DFT results

[BEEF-vdW on rescaled rev-vdW-DF2 geometries] I in place of one Ta atom 4.2 Å below the Si-terminated TaSi2(10-12) surface (remark: the same calculation in rev-vdW-DF2 missed its lab check on pure metals; metastable, as a structure with a displaced host atom lies lower): ΔE for host + HI(g) → host with I replacing one Ta + ½ H2(g) + Ta(s) = 6.95 eV
[HSE06 ΔSCF on r²SCAN+rVV10 geometries] OH-terminated amorphous SiO2 (4.1 OH nm⁻²), O atom (bonded to C and Al, and to Si of the surface) of intact adsorbed AlMe2(OiPr), 0.69 nm⁻² coverage (remark: not checked against measurements; one small patch, and a learned potential made the glass; the surface is metastable, as it has a lower form; at best metastable, as a reacted form is lower): O 1s core-electron binding energy shift (ΔCEBE) from O bonded to both C and Al in an isolated (CH3)2AlOCH(CH3)2 molecule = 1.96 eV
[r²SCAN+rVV10] unsupported (101) thin film of I41/amd anatase TiO2 with a thickness of 4 metal-atom layers, 2×1 surface unit cell, area 39 Å², H2O adsorbed on both sides, 5 on each (remark: this method missed its lab check): surface formation energy (mean of both faces, relative to the crystal and free H2O at 0 K) = -1.02 J/m2, [E(slab + n H2O) − E(bare slab) − n E(H2O)]/n = -0.899 eV
[r²SCAN+rVV10 with HSE06 band edges] In4AsP3 (P-43m), S on P's site, an ordered alloy, in the growth that favours it most, with chemical potentials relative to the elements of -1.04 eV for S and -0.33 eV for P (remark: not checked against measurements): formation energy (charge +1, Fermi level at VBM) = -0.68 eV, formation energy with the Fermi level at midgap = -0.11 eV
[ωB97M-V//ωB97X-D3(BJ)] gas-phase dissociation Se(SiMe3)F⁺ → Se(SiMe3) + F⁺ (remark: not checked against measurements): energy of dissociation at 0 K = 12.29 eV
[rev-vdW-DF2] bare Ag(111), ordered monolayer of the thiol C2H6S (R-SH → RS* + ½ H2, R = ethyl), 3.97 molecules per nm², 2 per cell (remark: not checked against measurements; without the metal adatoms that real thiolates bind): reaction energy per molecule relative to the uncoated surface and gas-phase molecules (negative = favorable) = -0.79 eV, grafting energy per unit area from the vapour onto the ungrafted surface (negative = favourable) = -3.2 eV/nm²
[DFT-r2SCAN] am-InGaZnO4, O atom (bonded to 1 In, 1 Ga and 1 Zn; 3.17 Å from the defect) at an O vacancy (charge 0; the missing O was bonded to 1 In, 1 Ga and 1 Zn; nearest metals Zn at 1.6 Å, Ga at 1.9 Å, In at 1.9 Å, Ga at 2.6 Å and Ga at 3.0 Å) (remark: not checked against measurements; a learned potential made the glass; with the core hole its sign may differ): O 1s binding energy shift without final-state effects, relative to the O average in the defect-free film = -0.36 eV, initial-state chemical shift of the O 1s XPS binding energy from the same atom's defect-free value = -0.03 eV
[harmonic transition-state theory on rev-vdW-DF2] reaction Mo(HN(CH3)2)N* → MoN* + HN(CH3)2* on Mo/N-terminated β-Mo2N(001) (remark: this method missed its lab check on barriers): common logarithm of the rate constant of the back reaction in s⁻¹ per site, at 300 °C and unit coverages = 6.6
[binary-encounter-Bethe (BEB) theory on Hartree-Fock orbitals with an ωB97M-V threshold] gaseous La(CF3)2, name: bis(trifluoromethyl)lanthanum (remark: not checked against measurements; Hartree-Fock's electronic state may differ from DFT's): peak total electron-impact ionisation cross-section = 13.6 Å², electron energy E_max at peak ionization cross section = 102 eV
[HSE06 (relaxed in HSE06)] interstitial O in non-crystalline In-Zn oxide of metal ratio In:Zn = 2:1, averaged over sites, E_F = CBM, ½O2 reference (remark: a learned potential made the glass; not checked against measurements, and a related check on crystals missed): E_f (q = 0) = 0.78 eV, E_f (q = -1) = 0.60 eV, E_f (q = -2) = -0.40 eV
[r²SCAN ΔSCF on r²SCAN+rVV10 geometries] bare TiSi2 (001) substrate (C54 phase), F atom (bonded to Ti of the surface) of reacted octafluorocyclobutane (split into F (on Ti), C4F5 (on Ti) and 2 × F (on Si and Ti)), 0.64 nm⁻² coverage (remark: its lab check passed, but had no case like this; the thin slab distorts; the surface is metastable, as it has a lower form; other products may be lower): Fermi-referenced F 1s XPS binding energy calibrated to a single measured peak = 683.57 eV
[DFT-PBEsol] S at the Σ27 (115)[1-10] symmetric tilt grain boundary in fcc Cu, one solute atom per 1.00 nm² (remark: only its sign in r2SCAN was checked against measurements; the fracture surfaces are metastable): Rice-Wang change in work of separation per solute atom, solute at its most stable site on either fracture surface (negative if embrittling) = -2.22 eV